Computed values

According to ωB97M-V//ωB97X-D3(BJ), dissociative ionization of gas-phase ScCl₂I by electron impact to give ScClI⁺ + Cl + 2e⁻ (remark: not checked against measurements) has a thermodynamic threshold (T = 0 K) of 12.17 eV. According to r²SCAN+rVV10, one N2 molecule in non-crystalline Si₃N₄ (most stable location in one simulation box, center-to-nearest-atom distance in undisturbed glass: 2.16 Å, shortest N···N contact: 2.33 Å) (remark: not checked against measurements; a learned potential made the glass; for the intact gas, which may also react with the glass) has an E(host + dissolved gas) − E(host) − E(free gas) of 2.42 eV and a zero-point energy correction to the solution energy of 0.08 eV. According to RPBE//rev-vdW-DF2, the reaction MoO(CH3)Cl3* + H* → MoOCl3* + CH4* on Mo(321) (remark: only an estimate, as no saddle converged; further bonds break past the saddle) has an activation barrier from reactants adsorbed at infinite separation of 0.95 eV. According to LAK on r²SCAN geometries, an O atom (bonded to 3 In and 1 Ga at 1.93 to 2.20 Å) in amorphous InGaZnO_x (In/Ga/Zn molar ratio 4/1/1) (no defects, quench #3) (remark: such values missed their lab check; a learned potential made the glass) has a nuclear quadrupole coupling constant C_Q of ¹⁷O of 2.95 MHz. At the LAK on r²SCAN geometries level, a Zn atom (bonded to 5 O at 1.96 to 2.21 Å) in amorphous ternary oxide containing indium and zinc in a mole ratio of 1 to 2 (no defects, quench #1) (remark: such values missed their lab check; a learned potential made the glass) shows a QCC C_Q for Zn-67 of 12.9 MHz. According to RPBE//rev-vdW-DF2, Al(CH₃CH(CH₂)CH₃)Cl₂* → AlCl₂* + CH₃CH(CH₂)CH₃* on the Al-terminated Al₃Ta(110) surface has an activation energy (E_a) relative to the adsorbed reactant state of 0.52 eV and an E_TS relative to the gas-phase reactant of -0.44 eV. According to r²SCAN on HSE06 geometries, Si on the Hf site adjacent to interstitial N in monoclinic HfO₂ (charge 0, spin 1/2, about C1 symmetry, nucleus: O with 1 Si at 1.85 Å and 3 Hf at 2.21 to 2.49 Å, 2.68 Å from the atom with the most spin) (remark: this charge is never the stable one) has a ¹⁷O quadrupolar coupling constant C_Q of -3.04 MHz and a N↑ − N↓ in the atom's Voronoi cell of 0.014 electrons. At the PBE0-D3(BJ)//ωB97X-D3(BJ) level, gaseous HfO (name: hafnium monoxide) (remark: not checked against measurements; includes a large, rough spin-orbit shift) shows a vertical electron affinity (VEA) of 0.67 eV, an adiabatic electron affinity of 0.70 eV and a first VDE of the corresponding monoanion of 0.82 eV.